First-principles data

DFT (PBEsol) gives Hf3ZrC4 (Cmmm) (-1.5% uniaxial strain along [100]) a longest Hf bond length in the first coordination shell of 2.316 Å and a mean transverse strain ε<sub>trans</sub> of 0.328 %.

r2SCAN meta-GGA gives Cr<sub>2</sub>HfO<sub>5</sub> (C2/c) a maximum local spin moment of 2.900 μB.

DFT (PBEsol) predicts that SrC<sub>2</sub>N<sub>2</sub>Se<sub>2</sub> (C2/c) (using the SrC<sub>2</sub>N<sub>2</sub>S<sub>2</sub> cell parameters) has a calculated minimum direct band gap of 3.195 eV.

HSE06@PBE gives CsH2PO4 (P21/m) (+1.5% biaxial strain in the (001) plane) a calculated energy band gap of 6.8 eV.